Computed values

Nb3V2C2N3 [P3m1], neutral vacant niobium site (Va_Nb) (site 3 of 3), 40-atom supercell, referenced to the pure elements | DFT-r2SCAN | formation enthalpy 3.80 eV
ordered Mg0.75Zn0.25Se [P-43m], substitutional tellurium on the selenium site (TeSe), 1-in-16 replacement | DFT-HSE06 | theoretical largest E_g near the Fermi energy 3.043 eV | theoretical HOMO-LUMO energy gap ΔE_HL 3.043 eV